First-principles data

HSE06 gives a tetragonal Cs₂NiH₄(100) slab (I4/mmm) (15.2 Å film) a calculated minimum direct band gap of 2.686 eV.